First-principles data

1. amorphous Ga-Zn mixed oxide with a molar Ga-to-Zn ratio of 5:1, Ga atom (neighbours O at 1.81, 1.82, 1.82 and 1.93 Å; nearest metal Ga at 2.87 Å; 3.09 Å from the defect) at an O vacancy with one H 2.2 Å away (charge 0; as H on metal; the missing O was bonded to 2 Ga and 1 Zn; the metals nearest to the vacant site are Ga at 1.8 Å, Ga at 2.0 Å, Zn at 2.4 Å, Ga at 3.1 Å and Ga at 3.1 Å): LAK on r²SCAN geometries (remark: not checked against measurements; a learned potential made the glass; the isotropic part lacks core polarization; this form is never the stable one in HSE06) ⁶⁹Ga isotropic hyperfine coupling constant -35.8 MHz, smallest-magnitude principal value of the ⁶⁹Ga hyperfine tensor -34.7 MHz, intermediate-magnitude principal value of the ⁶⁹Ga hyperfine tensor -35.6 MHz, ⁶⁹Ga hyperfine tensor eigenvalue of greatest magnitude -37.1 MHz
2. amorphous multicomponent oxide with In, Ga and Zn cations in a mole ratio of 1:4:1, Ga atom (neighbours O at 1.84, 1.85, 1.87 and 1.91 Å; nearest metal Ga at 3.09 Å; 3.48 Å from the defect) at an O vacancy with one H 4.3 Å away (charge 0; as H on metal; the missing O was bonded to 3 Ga; the metals nearest to the vacant site are Ga at 1.7 Å, Zn at 2.0 Å, In at 2.1 Å, Ga at 3.1 Å and Zn at 3.4 Å): HSE06 on r²SCAN geometries (remark: not checked against measurements; a learned potential made the glass; this method's Ga and In couplings were 30 to 70% too small in two measured radicals; the isotropic part lacks core polarization; this form is never the stable one in HSE06) ⁶⁹Ga isotropic hyperfine coupling constant 31.1 MHz, smallest-magnitude principal value of the ⁶⁹Ga hyperfine tensor 28.9 MHz, intermediate-magnitude principal value of the ⁶⁹Ga hyperfine tensor 29.2 MHz, ⁶⁹Ga hyperfine tensor eigenvalue of greatest magnitude 35.1 MHz
3. amorphous multicomponent oxide with In, Ga and Zn cations in a mole ratio of 1:2:1, Ga atom (neighbours O at 1.80, 1.85 and 1.86 Å; nearest metal Zn at 2.81 Å; 1.59 Å from the defect) with the most spin in its sphere at an O vacancy with one H 2.0 Å away (charge 0; as H on metal; the missing O was bonded to 2 Ga and 1 Zn; the metals nearest to the vacant site are Ga at 1.6 Å, Zn at 2.1 Å, Ga at 2.3 Å, Ga at 3.1 Å and Zn at 3.1 Å): DFT (r2SCAN) (remark: not checked against measurements; a learned potential made the glass; this method's Ga and In couplings were 30 to 70% too small in two measured radicals; the isotropic part lacks core polarization; this form is never the stable one in HSE06) ⁶⁹Ga isotropic hyperfine coupling constant 1445 MHz, smallest-magnitude principal value of the ⁶⁹Ga hyperfine tensor 1372 MHz, intermediate-magnitude principal value of the ⁶⁹Ga hyperfine tensor 1375 MHz, ⁶⁹Ga hyperfine tensor eigenvalue of greatest magnitude 1588 MHz
4. amorphous Ga-Zn mixed oxide with a molar Ga-to-Zn ratio of 1:1, Ga atom (neighbours O at 1.81, 1.86, 1.87 and 1.92 Å; nearest metal Ga at 3.04 Å; 4.73 Å from the defect) at an O vacancy holding one H (charge 0; as H on metal; the missing O was bonded to 1 Ga and 3 Zn; nearest metals Zn at 1.8 Å, Zn at 1.9 Å, Ga at 1.9 Å, Ga at 2.9 Å and Zn at 3.0 Å): HSE06 on r²SCAN geometries (remark: not checked against measurements; a learned potential made the glass; it may ionize in a larger cell; this method's Ga and In couplings were 30 to 70% too small in two measured radicals; the isotropic part lacks core polarization; this form is never the stable one in HSE06) ⁶⁹Ga isotropic hyperfine coupling constant 111 MHz, smallest-magnitude principal value of the ⁶⁹Ga hyperfine tensor 109 MHz, intermediate-magnitude principal value of the ⁶⁹Ga hyperfine tensor 109 MHz, ⁶⁹Ga hyperfine tensor eigenvalue of greatest magnitude 115 MHz